Calculated properties

compound, symmetry, functional, remark, energy to give off solid I [eV per I atom]
K2SnI6, I4/m, r²SCAN+rVV10, the crystal is unstable, 0.20